Computed values

Formula  Space group  Theory  Result
Ni$_{4}$MgLi$_{2}$O$_{8}$  C2/m  DFT (r2SCAN)  cell volume per atom 9 A^3/atom
Mn$_{3}$Cl$_{5}$  P-3m1  r²SCAN+U+rVV10  density 3.14 g/cm^3; formation energy ΔE$_{cp}$ relative to the most competing phases 55 meV per atom
Sn$_{2}$GeAs$_{2}$  P-3m1  DFT (r2SCAN)  formation energy 0.0 eV atom⁻¹
V$_{4}$LiO$_{5}$  I4/m  DFT (r2SCAN)  cell volume per atom 9 A^3/atom